Simulation summary

formula	symmetry	system	method	remark	magnetic moment [μB per atom]
corundum-type V2O3	R-3c	-	PBEsol	-	0.43
Sr2Fe2OSe2F2	I4/mmm, tetragonal	-	HSE06	-	0.89
VFePt2 (001) surface	Pmmn, orthorhombic	9.4 Å slab	PBEsol	doubtful	0.46
UAsS (100) surface	P4/nmm, tetragonal	3.8 Å slab	HSE06	-	0.67